Simulation summary

| Compound | Symmetry | Case | Theory | Remark | Result |
|---|---|---|---|---|---|
| Pd$_4$Ni$_4$Sn$_3$Ge | Cm, no. 8 | - | DFT (r2SCAN) | - | volume 15 Å³ per atom |
| Sn$_2$Si$_5$C | Pm, no. 6 | - | HSEsol | - | density of states within about 0.4 eV of the Fermi level 0.163 states/eV per atom |
| GaAlNP | Cm, no. 8 | antimony-on-phosphorus substitution (site 2 of 3), 1 in 9 | DFT (r2SCAN) | - | substitution energy 2.8 eV |
| TaSe$_2$H | R3m, no. 160 | neutral vacant tantalum site, 28-atom cell | TPSS | doubtful | net spin moment of the cell 0.018 μB; largest spin moment on one atom 0.229 μB |
| (010) ordered PbS$_{0.5}$Se$_{0.5}$ surface | Fmmm, no. 69 | 15.0 Å film | hybrid DFT (HSE06) | doubtful: it includes the strain energy of another functional's geometry | surface energy 0.2 J/m² |
| PdCu3 | P63/mmc | neutral Cu vacancy, 24-atom cell | DFT (r2SCAN) | doubtful | density of states within about 0.4 eV of the Fermi level 0.335 states/eV per atom |
| Y$_2$H$_2$ClI$_3$ | P3m1, no. 156 | neutral vacant yttrium site (site 1 of 2), 32-atom cell | r²SCAN+D3(BJ) | - | mean outward shift of the defect site's first shell of neighbours 0.335 Å; largest shift of a host atom 0.336 Å |
| VPdTe$_4$ | Cm, no. 8 | 2D sheet, 2 layers | HSE06+D3(BJ) | - | theoretical band gap 0.0 eV |
| HT-TiPtGe | Pnma | (001) surface, 15.0 Å film | BEEF-vdW | doubtful: it includes the strain energy of another functional's geometry | surface energy 1.8 J/m² |
| GeBi$_2$Se$_4$ | R-3m, no. 166 | 2D sheet, 1 layer | r²SCAN+rVV10 | - | electron affinity 4.8 eV |
| Pt$_8$Ag$_3$PdGe$_4$ | Cm, no. 8 | - | DFT-PBEsol | - | density of states within about 0.4 eV of the Fermi level 0.375 states/eV per atom; energy of mixing from Pt2PdGe and Pt2AgGe in the C2/m structure 3.298 meV/atom |
| Ta5Nb2Co6 | R-3m | (10-11) surface, 8.4 Å film | HSE03 | - | theoretical band gap 0.0 eV |
| BaTeO4 | P21/c | (001) surface, 20.3 Å film | PBEsol+D3(BJ) | doubtful: it includes the strain energy of another functional's geometry | surface energy 0.7 J/m² |
| YAgPd$_6$O$_8$ | Pm-3, no. 200 | neutral palladium interstitial, 32-atom cell, from the pure elements | r²SCAN+D3(BJ) | - | defect formation energy 3.5 eV |
| (111) Ca$_6$Mg$_2$O surface | Fm-3m, no. 225 | 5.8 Å film | HISS | doubtful | density of states within about 0.2 eV of the Fermi level 0.727 states/eV per atom |
| NbVF$_6$ | Fm-3m, no. 225 | neutral vacant vanadium site, 32-atom cell | DFT (r2SCAN) | not the ground state | mean outward shift of the defect site's first shell of neighbours 0.122 Å; largest shift of a host atom 0.122 Å |